Calculated properties

| Compound | Space group | Method | Calculated band gap [eV] |
|---|---|---|---|
| HgSb2 (mercury antimonide) | P-3m1, #164 | DFT (r2SCAN) | 0.00 |